First-principles data

The (100) surface plane of BeCN2 (space group I-4m2, no. 119) (5.9 Å thick film) was studied in HSE06 hybrid DFT, where its electron affinity equals 1.30 eV.
Within HSE06 hybrid DFT, the (001) surface plane of NaAlSe2 (space group C2/m, no. 12) (16.9 Å thick film) is found to have an electron affinity of 3.23 eV.
The (100) surface of In2GaPSb2 (space group I-4m2) (6.6 Å film) was studied in mBEEF, where its electron affinity equals 4.59 eV.
The (100) surface plane of Cd4ZnS5 (space group Imm2, no. 44) (6.1 Å thick film) was studied in DFT (PBEsol), where its electron affinity equals 4.05 eV.
The (010) surface plane of Sr2PbSnO6 (space group P2_1/c, no. 14) (5.9 Å thick film) was studied in HISS, where its electron affinity equals 3.36 eV.
Within HISS, the (100) surface plane of Pb3SnSe4 (space group I4/mmm, no. 139) (12.1 Å thick film) is found to have an electron affinity of 3.23 eV.
A two-dimensional (2D) nanosheet of CaFAt (space group P4/nmm, no. 129) (3-layer-thick film) was studied in vdW-DF2, where its electron affinity equals 2.98 eV.
The (010) surface plane of La2ScTiO6 (space group P2_1/c, no. 14) (5.7 Å thick film) was studied in HSEsol (remark: doubtful: this k-mesh is coarse for a metal), where its electron affinity equals 1.75 eV.
Within HSE06 hybrid DFT, the (010) surface of CaBiS2Br (space group C2/m) (4.0 Å film) is found to have an electron affinity of 3.37 eV.
The (11-20) surface plane of potassium azide (KN3) (space group R-3m, no. 166) (4.1 Å thick film) was studied in DFT (PBEsol), where its electron affinity equals 1.10 eV.
The (100) surface of ScTaCo2Bi2 (space group Pmn21) (8.6 Å film) was studied in HLE16, where its electron affinity equals 4.24 eV.
The (010) surface of SrV2O6 (space group C2/m) (5.4 Å film) was studied in r2SCAN meta-GGA, where its electron affinity equals 4.26 eV.
Within mBEEF, a two-dimensional (2D) nanosheet of zirconium tungstate (ZrW2O8) (space group P-3m1, no. 164) (2-layer-thick film) is found to have an electron affinity of 5.75 eV.
The (100) surface plane of Rb4GaI5 (space group I4, no. 79) (22.5 Å thick film) was studied in r2SCAN meta-GGA, where its electron affinity equals 1.68 eV.
Within HISS, a two-dimensional (2D) nanosheet of PdSnSe4 (space group C2/m, no. 12) (1 monolayer) is found to have an electron affinity of 5.05 eV.
Within MS-PBEl, the (11-20) surface of YLuO3 (space group R3c) (11.4 Å film) is found to have an electron affinity of 1.84 eV.
The (010) surface plane of InAl2As3 (space group Cc, no. 9) (6.2 Å thick film) was studied in r²SCAN+D4, where its electron affinity equals 4.60 eV.
The (110) surface of CaBiO2I (space group Cmcm) (10.5 Å film) was studied in DFT (PBEsol), where its electron affinity equals 2.23 eV.
The (100) surface of AgCd2AlS4 (space group I-42m) (8.6 Å film) was studied in HSE06 hybrid DFT, where its electron affinity equals 4.56 eV.
Within DFT (PBEsol), the (11-20) surface of Pb3Sn2S2Se3 (space group R3m) (6.3 Å film) (remark: doubtful: the cells may differ in a second way, such as a distortion that only some of them made, so their differences needn't come from the stated change) is found to have an electron affinity of 3.99 eV.
The (010) surface plane of Ba2CaAg2S4 (space group C2/m, no. 12) (6.1 Å thick film) was studied in HSE06 hybrid DFT, where its electron affinity equals 3.00 eV.
Within HSE06+D3, a two-dimensional (2D) nanosheet of LuSbI6 (space group C2, no. 5) (2-layer-thick film) is found to have an electron affinity of 3.35 eV.
The (100) surface plane of Ra2MgF6 (space group I4/mmm, no. 139) (8.2 Å thick film) was studied in HSE12, where its electron affinity equals 1.20 eV.
Within r2SCAN meta-GGA, the (110) surface plane of CaPtAs (space group Pmc2_1, no. 26) (11.7 Å thick film) is found to have an electron affinity of 3.52 eV.
The (100) surface plane of ScSeS (space group P-1, no. 2) (7.4 Å thick film) was studied in DFT (PBEsol), where its electron affinity equals 4.19 eV.
Within r²SCAN+rVV10, the (11-20) surface of BaAlSnH (space group P3m1) (6.9 Å film) is found to have an electron affinity of 3.77 eV.
The (11-20) surface plane of CuGeAsS (space group R3m, no. 160) (7.6 Å thick film) was studied in DFT (PBEsol), where its electron affinity equals 4.74 eV.
Within DFT (PBEsol), the (010) surface plane of Cd2HgS2Se (space group Imm2, no. 44) (6.3 Å thick film) is found to have an electron affinity of 4.35 eV.
Within r²SCAN+D3(BJ)-ATM, a sheet of W2Mo3Se10 is found to have an electron affinity of 3.92 eV.
Within r²SCAN+rVV10, the (110) surface of NbCoGe (space group F-43m) (10.0 Å film) is found to have an electron affinity of 4.26 eV.
Within BEEF-vdW, a film with its surfaces parallel to the (10-10) planes of RbVBr3 (~13 Å thick) is found to have an electron affinity of 2.42 eV.
Within N12, the (001) surface plane of CaZnP (space group C2/m, no. 12) (12.5 Å thick film) is found to have an electron affinity of 1.81 eV.